Calculated properties

- AcGe2 (103) surface [I41/amd]: r2SCAN E_vac − EF 3.85 eV
- YZrB4 (11-24) surface [P6/mmm]: r2SCAN E_vac − EF 3.35 eV
- Mn5Ga3 [P63/mcm], (0001) surface: r2SCAN E_vac − EF 4.02 eV
- HfSb (110) surface [P213]: r2SCAN E_vac − EF 4.55 eV
- DyIr2Si2 (112) surface [P4/nmm]: r2SCAN E_vac − EF 4.35 eV
- Fe2Ni8Ge (31-1) surface [C2/m]: r2SCAN E_vac − EF 4.41 eV
- Ca2Si3 (131) surface [Cmcm]: r2SCAN E_vac − EF 3.61 eV
- Mo4Ru (12-35) surface [R-3m]: r2SCAN E_vac − EF 4.15 eV
- Hf4GaN2 (10-11) surface [P63/mmc]: r2SCAN E_vac − EF 3.70 eV
- NiZn4 (211) surface [I4/m], NM calculation: r2SCAN E_vac − EF 4.19 eV
- Nb3Al2 (210) surface [P4/mbm]: r2SCAN E_vac − EF 4.11 eV
- W (110) surface: r2SCAN E_vac − EF 4.87 eV; vs observed: work function = 5.3 eV (single crystal, (110) face, approximate consensus of macroscopic specimens)
- TmTa2N4 (023) surface [Cmcm]: r2SCAN E_vac − EF 4.13 eV
- Zr5In3C (11-22) surface [P63/mcm]: r2SCAN E_vac − EF 3.68 eV
- Ca3Cu4Si4 [Immm], (114) surface: r2SCAN E_vac − EF 3.83 eV
- La2InTe (111) surface [Fm-3m]: r2SCAN E_vac − EF 3.43 eV
- Nd2Co3Al9 (100) surface [Cmcm], NM calculation: r2SCAN E_vac − EF 3.72 eV
- Y5As4S (010) surface [Immm]: r2SCAN E_vac − EF 3.28 eV
- CoGe2 (210) surface [Cmce], NM calculation: r2SCAN E_vac − EF 4.75 eV
- Li3Mg8Ag (111) surface [C2/m]: r2SCAN E_vac − EF 3.51 eV
- Hf2Zr3N4 (10-13) surface [P-3m1]: r2SCAN E_vac − EF 2.83 eV
- ZrCu4Ag (110) surface [F-43m]: PBEsol E_vac − EF 4.55 eV
- MnCo3Ge2 (10-13) surface [P-3m1]: r2SCAN E_vac − EF 4.56 eV
- YSc2O4 [Cmcm], (001) surface: r2SCAN E_vac − EF 3.64 eV
- LiY3Te4 (100) surface [I4/mmm]: r2SCAN+rVV10 E_vac − EF 2.97 eV
- Sc3AgS [Pnma], (203) surface: r2SCAN E_vac − EF 3.42 eV
- BiSc3Te2 (10-16) surface [P63/mmc]: r2SCAN E_vac − EF 3.37 eV
- ZrMo2Al4 [I4/mmm], (101) surface: r2SCAN E_vac − EF 4.57 eV
- Cu4AgSn (110) surface [F-43m]: r2SCAN E_vac − EF 4.31 eV
- τ-boride Nb2Co21B6 (111) surface: r2SCAN E_vac − EF 4.48 eV
- Sc4TiNi5 (110) surface [P4/mmm], NM calculation: r2SCAN E_vac − EF 3.58 eV
- TaMoC [C2/m], (001) surface: r2SCAN E_vac − EF 4.40 eV